We ran HISS on interstitial F in amorphous InGaZnO4 of low density (4.75 g/cm³) (at a site where it rests at charge -1 as a fluoride ion, with F bonded to Ga at 2.05 Å, In at 2.24 Å, In at 2.31 Å, Fermi level at the conduction band minimum, against ½F2) (remark: a learned potential made the glass; not checked against measurements; one site in one model) and found that its defect formation energy E^f[X^q] for q = -1 is -3.85 eV.
When densified amorphous SiO2 is calculated with r2SCAN+rVV10 (remark: the glass is a bond-switching model), the mass density is 2.57 g/cm3.
When gaseous ZrI3⁻ (triplet, anion of: zirconium triiodide) is calculated with ωB97X-D3(BJ) (remark: a ground state's spin is unsure), the stockholder (Hirshfeld) charge on Zr is 0.05 e, the minimum Hirshfeld charge on a single I atom is -0.36 e, the maximum I partial atomic charge (Hirshfeld) is -0.32 e, the Hirshfeld spin population on the Zr atom is 1.79, the lowest integrated spin density on a single I atom (Hirshfeld partitioning) is 0.04 and the maximum Hirshfeld spin population on a single I atom is 0.09.
When C on Al's site next to a vacancy of Al in α-Al2O3 in R-3c (charge +2, spin 2, about C1 symmetry, nucleus: O with 4 Al at 1.87 to 2.00 Å, 4.9 Å from the atom with the most spin) is calculated with PBEsol on HSE06 geometries (remark: the ground state is unsure), the ¹⁷O Fermi contact term is -4.67 MHz, the A_dip(¹⁷O) (A∥ = A_iso + 2A_dip) is -6.34 MHz, the eQV_zz/h at the ¹⁷O nucleus is 3.01 MHz and the net spin within the atom's Voronoi cell is 0.160 electrons.
When Ru(0001), with a quarter layer of O in hcp hollows (2×2) is calculated with PBEsol on r2SCAN+rVV10 geometries, the electron work function is 5.30 eV.
When a surface Si atom (bonded to 3 Si, and to Si of the adsorbate; 0.2 Å below the adsorbate-free surface's top heavy atom) beside reacted SiMe3(NHSiMe3) (split into C3H9Si (on Si) and C3H10NSi (on Si)) on bare Si(100) in the p(2×2) buckled-dimer reconstruction (0.85 nm⁻² coverage) is calculated with r2SCAN on r2SCAN+rVV10 geometries (remark: other products may be lower), the Bader atomic charge q(Si) in the electronic ground state is -0.04 e and the Bader charge of Si with the core hole (hole charge included) is -1.42 e.
We ran PBEsol on r2SCAN+rVV10 geometries on rutile TiO2 with 6 Zr for Ti in 8 formula units (one quasi-random cell, stress-free, space group Cm, the ideal rutile cell's axes a ≤ b) (remark: not checked against measurements) and found that its average Born effective charge of O along the a axis is -2.80 e, its average Z*bb(O) is -2.80 e and its average c-axis Born charge of oxygen is -3.33 e.
We ran a collision-limit estimate on CCSD(T)//PBE0-D3(BJ) on the gas-phase reaction SiMe(NH2)3 → Si(NH2)3 + Me (remark: not checked against measurements) and found that its upper limit of log10 k∞ (k∞ in s⁻¹) at 200 °C is -24.7, its upper limit of log10 k∞ (k∞ in s⁻¹) at 300 °C is -17.1 and its upper limit of log10 k∞ (k∞ in s⁻¹) at 400 °C is -11.8.